substitutional fluorine impurity (F_O) in amorphous InGaZnO4, charge -1, as a fluoride ion, with two electrons trapped near it, with F bonded to Zn at 2.07 Å, Zn at 2.13 Å, Zn at 2.21 Å, Zn at 2.23 Å / r2SCAN meta-GGA (remark: a learned potential made the glass; the ion has left its site, so it's more like an interstitial near a neutral vacancy) / highest harmonic vibrational frequency of the defect atoms (host fixed) 345 cm-1 / Bader charge on that F atom -0.81 e